Calculated properties

We ran r2SCAN+rVV10 on polar orthorhombic (Pca21) ZrO2 with La on 6.25% of the cation sites and Ta on 6.25% of the cation sites (Zr28La2Ta2O64 SQS (one configuration), (001) film strained biaxially by +2%, collective polarization reversal, anions crossing the cation planes, Pbcm-mediated) (remark: this method missed its lab check; real films switch at far lower fields) and found that its intrinsic coercive field for forward switching, from the steepest slope of the energy path is 13.4 MV/cm and its ideal coercive field from the steepest point of the switching energy profile, backward is 13.5 MV/cm.
When polar orthorhombic (Pca21) ZrO2 ((101) film at -1% biaxial strain, uniform polarization reversal through the tetragonal structure) is calculated with r²SCAN (remark: the same calculation in r2SCAN+rVV10 missed its lab check; real films switch at far lower fields), the intrinsic coercive field for forward switching, from the steepest slope of the energy path is 10.3 MV/cm and the ideal coercive field from the steepest point of the switching energy profile, backward is 10.3 MV/cm.
When polar orthorhombic (Pca21) ZrO2 with Al on 6.25% of the cation sites and W on 3.12% of the cation sites (stress-free, one quasi-random Zr29Al2WO64 cell, uniform polarization reversal with oxygen crossing the cation planes, through Pbcm) is calculated with r2SCAN+rVV10 (remark: this method missed its lab check; real films switch at far lower fields), the intrinsic coercive field for forward switching, from the steepest slope of the energy path is 12.3 MV/cm and the ideal coercive field from the steepest point of the switching energy profile, backward is 12.7 MV/cm.
We ran r²SCAN on the polar Pca2₁ phase of HfO2 with 6.25 cat.% Gd and compensating vacancies on 1.56% of O sites (Hf30Gd2O63 SQS (one configuration), (001) film strained biaxially by 0%, collective polarization reversal, anions crossing the cation planes, Pbcm-mediated) (remark: the same calculation in r2SCAN+rVV10 missed its lab check; real films switch at far lower fields) and found that its intrinsic coercive field for forward switching, from the steepest slope of the energy path is 19.2 MV/cm and its ideal coercive field from the steepest point of the switching energy profile, backward is 19.1 MV/cm.
When the polar Pca2₁ phase of HfO2 with 6.25 cat.% Nd and compensating vacancies on 1.56% of O sites (Hf30Nd2O63 SQS (one configuration), (111) film strained biaxially by 0%, collective polarization reversal, anions crossing the cation planes, Pbcm-mediated) is calculated with GGA-PBEsol (remark: the same calculation in r2SCAN+rVV10 missed its lab check; real films switch at far lower fields), the intrinsic coercive field for forward switching, from the steepest slope of the energy path is 18.6 MV/cm and the ideal coercive field from the steepest point of the switching energy profile, backward is 18.1 MV/cm.
When polar orthorhombic (Pca21) HfO2 with Sc on 6.25% of the cation sites and V on 6.25% of the cation sites (zero external stress, single Hf28Sc2V2O64 SQS cell, concerted ferroelectric switching via tetragonal geometry) is calculated with GGA-PBEsol (remark: the same calculation in r2SCAN+rVV10 missed its lab check; the tetragonal structure is distorted; real films switch at far lower fields), the intrinsic coercive field for forward switching, from the steepest slope of the energy path is 11.1 MV/cm and the ideal coercive field from the steepest point of the switching energy profile, backward is 12.2 MV/cm.
When polar orthorhombic (Pca21) HfO2 with Al on 6.25% of the cation sites and V on 6.25% of the cation sites (all stresses relaxed to zero, one SQS model Hf28Al2V2O64, homogeneous (not domain-wall) switching with polar and spacer layers swapped) is calculated with r²SCAN (remark: the same calculation in r2SCAN+rVV10 missed its lab check; real films switch at far lower fields), the intrinsic coercive field for forward switching, from the steepest slope of the energy path is 5.5 MV/cm and the ideal coercive field from the steepest point of the switching energy profile, backward is 8.5 MV/cm.
When polar orthorhombic (Pca21) HfO2 with Mg on 3.12% of the cation sites and Ta on 6.25% of the cation sites (fully relaxed, one Hf29Ta2MgO64 SQS, uniform shift-across (SA) switching path through Pbcm, O passing through the cation planes) is calculated with r2SCAN+rVV10 (remark: this method missed its lab check; real films switch at far lower fields), the intrinsic coercive field for forward switching, from the steepest slope of the energy path is 17.2 MV/cm and the ideal coercive field from the steepest point of the switching energy profile, backward is 17.2 MV/cm.
When the polar Pca2₁ phase of Hf0.75Zr0.25O2 with 12.5 cat.% Sc and compensating vacancies on 3.12% of O sites (all stresses relaxed to zero, one SQS model Hf21Zr7Sc4O62, homogeneous (not domain-wall) switching with polar and spacer layers swapped) is calculated with DFT-LDA (remark: the same calculation in r2SCAN+rVV10 missed its lab check; real films switch at far lower fields), the intrinsic coercive field for forward switching, from the steepest slope of the energy path is 9.9 MV/cm and the ideal coercive field from the steepest point of the switching energy profile, backward is 3.9 MV/cm.
When wurtzite ZnO doped with Al (12.5% of cation sites), charge-compensated by cation vacancies (6.25% of cation sites) (zero pressure, single Zn39Al6O48 SQS realization, uniform (no nucleation or domain walls) switching through the layered hexagonal structure) is calculated with GGA-PBEsol (remark: the same calculation in r2SCAN+rVV10 missed its lab check; real films switch at far lower fields), the intrinsic coercive field for forward switching, from the steepest slope of the energy path is 15.4 MV/cm and the ideal coercive field from the steepest point of the switching energy profile, backward is 14.0 MV/cm.
We ran r2SCAN+rVV10 on wurtzite ZnO doped with Zr (4.17% of cation sites), charge-compensated by cation vacancies (4.17% of cation sites) (zero pressure, single Zn44Zr2O48 SQS realization, uniform (no nucleation or domain walls) switching through the layered hexagonal structure) (remark: this method missed its lab check; real films switch at far lower fields) and found that its intrinsic coercive field for forward switching, from the steepest slope of the energy path is 12.0 MV/cm and its ideal coercive field from the steepest point of the switching energy profile, backward is 11.0 MV/cm.
We ran r2SCAN+rVV10 on polar orthorhombic (Pca21) ZrO2 with Ba on 6.25% of the cation sites and Ta on 12.5% of the cation sites (zero external stress, single Zr26Ta4Ba2O64 SQS cell, concerted ferroelectric switching via tetragonal geometry) (remark: this method missed its lab check; real films switch at far lower fields) and found that its intrinsic coercive field for forward switching, from the steepest slope of the energy path is 10.7 MV/cm and its ideal coercive field from the steepest point of the switching energy profile, backward is 10.7 MV/cm.